At the DFT-r2SCAN level, rhombohedral MgPtO3 (magnesium platinum oxide) [R-3] shows a calculated density of 8.25 g/cc, a formation energy with respect to competing phases of 18 meV per atom and a cohesion energy of 4.76 eV atom⁻¹.
At the DFT-r2SCAN level, ferroelectric lithium tantalate shows a calculated density of 7.46 g/cc and a cohesion energy of 6.53 eV atom⁻¹. When it is measured, the density is 7.45 g/cm³ (3m, single crystal).